We ran HSE06 on r2SCAN geometries on a Ga atom (bonded to 4 O; 2.36 Å from the defect) at an O vacancy holding two H (charge +2; as one H on metal and a hydroxyl; the missing O was bonded to 1 In, 1 Ga and 2 Zn; nearest metals Ga at 1.8 Å, In at 2.1 Å, Zn at 2.4 Å, Zn at 2.5 Å and In at 3.5 Å) in a-InGaZnO4 (cooling rate 270 K/ps) (remark: such values missed their lab check; a learned potential made the glass; the sign means little, as η is near 1) and found that its ⁷¹Ga quadrupole coupling constant (C_Q) is -12.2 MHz.